When cubic LaMg$_2$Hg (space group Fm$\bar{3}$m) is calculated with r2SCAN meta-GGA, the magnetic moment is 0.00 μB per atom.